DFT results

Q: What does r²SCAN+rVV10 give for a B atom (bonded to 3 F, and to O of the surface) of intact adsorbed BF3 on clean amorphous InGaZnO4 surface (coverage 0.86 per nm²) (remark: one small patch, and a learned potential made the glass)?
A: The shortest B–F bond is 1.34 Å, the max. B-F bond distance is 1.54 Å, the adsorbate–substrate bond distance d(B–O) is 1.49 Å and the height relative to the topmost heavy atom of the surface before adsorption is 0.7 Å.